Calculated properties

r2SCAN gives CuGe2P3 (space group Imm2) an energy of formation of -0.13 eV per atom. GW (G₀W₀@r²SCAN) gives Li2Cd3SiAs4 (space group P-42m) (start: r²SCAN) a calculated band gap of 0.97 eV.